Computed values

Q: What does r²SCAN give for scandium chromite (ScCrO₃) [R3c, #161]?
A: The net spin moment is 0.00 Bohr magnetons per atom.

Task: estimate the r²SCAN result for a neutral Si vacancy in CdSiN₂ [Pna2₁, #33].
Answer: vacancy-induced Δμ_tot 0.00 μB

Q: What does r2SCAN+rVV10 give for Ga3Tc(NO2)4(NO3)16 [I-4]?
A: The modulus of elasticity in shear is 9 GPa and the Young's modulus of elasticity is 24 GPa.

Task: estimate the r²SCAN result for a neutral Se vacancy in defect chalcopyrite zinc aluminum selenide (Se-rich regime).
Answer: E_form 3.53 eV

Q: What does r²SCAN give for BaRh₂Si₉ (001) [C2/c, #15]?
A: The surface formation energy is 1.23 J m-2.

Q: What does r2SCAN, against HSE06's band edges give for N incorporated on the O sublattice in Li₅TaO₅ [C2/m, #12]?
A: The donor ionization energy is 3.81 eV, the energy of the defect's acceptor level (E_VBM = 0) is 1.83 eV, the distance of the deepest charge transition level from the closer band edge is 1.83 eV, the defect-related photoluminescence (PL) peak energy is 2.18 eV and the classical carrier capture barrier ΔEb is 0.87 eV.

Task: estimate the r2SCANh result for Sr₄TiSn₅O₁₆ [Cm, #8].
Answer: atomic volume 15.1 Å³/atom

Q: What does r²SCAN give for a neutral C vacancy in Sm2Mo2C3 [C2/m] (C-rich)?
A: The E_form is 1.61 eV.